Simulation summary

Formula & Symmetry & Case & Theory & Remark & Result & observed \\
\hline
Ag2MnCl4 & I-4 & - & sX-LDA & - & orientationally averaged effective hole mass (harmonic average) 1.184 m_0; largest on-site spin moment 4.685 μ_B & - \\
BaCu2GeS4 & I222 & - & LDA & doubtful: the gap is so narrow that the bands may be inverted & orientationally averaged effective hole mass (harmonic average) 0.426 m_0 & - \\
VAg2 & Immm & - & r²SCAN & not the ground state; doubtful & average volume per atom 15.7 Å3/atom & - \\
Rh3Zn2As & P-3m1 & at the lattice parameters of Rh3Zn2Sb & PBEsol & - & DOS within ~0.2 eV of EF 0.390 states/eV per atom & - \\
HfZrTi6N8 & Fmmm & +4.5% shear strain between [100] and [010] & mBEEF & - & calculated energy band gap 0.00 eV & - \\
NiRh2Ti3 & P-3m1 & at the lattice parameters of NiRh2Al3 & optB88-vdW & - & calculated energy band gap 0.00 eV & - \\
C10H2F2O2S2 & C2/c & - & DD-r2SCANH & - & calculated lowest direct bandgap 2.902 eV & - \\
Sc4Ag2InAl & R-3m & - & BLYP & - & DOS within ~0.2 eV of EF 0.861 states/eV per atom & - \\
C34H54Se2 & P-1 & - & r2SCAN+D3(BJ) & doubtful: the cell isn't fully relaxed & orientationally averaged effective hole mass (harmonic average) 3.296 m_0 & - \\
HfZr2Se6 & P-31c & +1% (0001) biaxial strain & GLLB-SC & - & calculated energy band gap 1.14 eV & - \\
B2 LuZn & - & -1.6% (001) biaxial strain & PBEsol & - & DOS within ~0.2 eV of EF 0.863 states/eV per atom; Fermi-surface average of vF 3.822 10⁵ m/s; E(ε) − E(0) 2.967 meV per atom; average in-plane stress (σxx + σyy)/2 (tensile > 0) -1.621 GPa & - \\
Ca2MgCo2 & Immm & - & PBEsol & - & DOS within ~0.2 eV of EF 0.750 states/eV per atom; spin polarization P close to the Fermi level -32.32 %; G_Hill 22.20 GPa; Young's modulus E in the Hill approximation 58.81 GPa; largest on-site spin moment 0.939 μ_B; Poisson's ratio (Voigt–Reuss–Hill average) 0.324 & - \\
CaI2 & Pnma & - & HSE06 & - & cell length a 15.38 Å; cell length b 4.595 Å; length of lattice vector c 7.361 Å; calculated density 3.752 g/cm³; average nearest-neighbour interatomic distance 3.143 Å & CaI2 (P-3m1): density 3.96 g/cm³ (288 to 298 K) \\
SrCa2As2 & P-3m1 & - & EV93 & - & electron effective mass 0.73 m_0 & - \\
CsAu2As & Cmcm & - & r²SCAN & - & formation energy -0.45 eV atom⁻¹ & - \\
WS3 & Pm-3m & - & PET-OMat-S (machine-learned potential) & - & formation energy 0.00 eV atom⁻¹ & - \\
ZrNbGa & I4/mmm & uniaxially strained by +1% along [110] & mBEEF & - & DOS within ~0.2 eV of EF 0.833 states/eV per atom & - \\
C52H32N6 & P-1 & at 1 GPa & r²SCAN & - & calculated energy band gap 1.57 eV & - \\
HgGaCl4 & P-1 & +2.4% uniaxial strain along [100], other dimensions held & GW (G₀W₀@r2SCAN) & - & calculated energy band gap 5.25 eV & - \\
Ag2LaSbTe3S & Pm & - & PBEsol & - & formation energy -0.56 eV atom⁻¹ & - \\
WIr5 & Amm2 & - & PET-MAD-S 1.6 (machine-learned potential) & - & formation energy -0.14 eV atom⁻¹ & - \\
V2Al & Cmcm & - & r²SCAN & - & calculated energy band gap 0.00 eV & - \\
In2AlP3 & Imm2 & at the lattice parameters of In2AlAs3 & PET-OMat-S+D3(BJ) (machine-learned potential) & - & minimum optical phonon frequency ω_min at the Γ point (imaginary modes negative) 71.90 cm-1 & - \\
VMo2S4 & C2/m & uniaxially strained by +2.4% along [001] & PBEsol & - & cell length a 12.47 Å; cell length b 3.142 Å; length of lattice vector c 6.101 Å; calculated density 5.683 g/cm³; average nearest-neighbour interatomic distance 2.373 Å; shortest S–neighbor distance in the first coordination shell 2.364 Å & - \\
FeSc2Si2 & P4/mbm & at the lattice parameters of FeTi2Si2 & PBEsol & - & average nearest-neighbour interatomic distance 2.384 Å; mean bond length between the Sc site and its 15 nearest neighbours 2.846 Å & - \\
MgCdMo2O8 & P2 & - & HSE06@PBE & - & calculated energy band gap 4.18 eV & - \\
MnVSe3 & P2_1/m & +1.5% (001) biaxial strain & HSE06 & - & DOS within ~0.2 eV of EF 0.111 states/eV per atom; largest on-site spin moment 4.052 μ_B & - \\
TaWMo2S8 & Cm & - & r²SCAN & - & DOS within ~0.4 eV of EF 0.246 states/eV per atom & - \\
BaRh2Sn & Pmmn & - & r²SCAN & - & calculated energy band gap 0.00 eV & - \\
LiBi4Sb3O14 & C2/c & - & PBEsol & - & calculated energy band gap 2.25 eV & - \\
Tl2PbSe3 & C2/m & - & PBEsol & - & DOS within ~0.4 eV of EF 0.441 states/eV per atom & - \\
RaSnF6 & R-3 & - & PBEsol & - & minimum optical phonon frequency ω_min at the Γ point (imaginary modes negative) 82.04 cm-1 & - \\